{"formula": "Ti2AlN", "sg": "P63/mmc", "case": "platinum diffusion via vacancies, on Al's site, paired with a vacancy of Al", "xc": "r2SCAN", "remark": "not checked against measurements", "solute–vacancy binding energy (positive = attractive) [eV]": 0.09}
{"formula": "TiSi", "sg": "Pnma", "case": "gallium diffusion via vacancies, on Si's site, paired with a vacancy of Si, axes b < c < a", "xc": "r2SCAN", "remark": "not checked against measurements", "solute–vacancy binding energy (positive = attractive) [eV]": -0.03}
{"formula": "W2C", "sg": "P-31m", "case": "manganese diffusion via vacancies, on W's site, paired with a vacancy of W", "xc": "r2SCAN", "remark": "not checked against measurements", "solute–vacancy binding energy (positive = attractive) [eV]": 0.05}
{"formula": "TaC", "sg": "Fm-3m", "case": "potassium diffusion via vacancies, on Ta's site, paired with a vacancy of Ta", "xc": "optB86b-vdW on r2SCAN geometries", "remark": "not checked against measurements", "solute–vacancy binding energy (positive = attractive) [eV]": -0.13}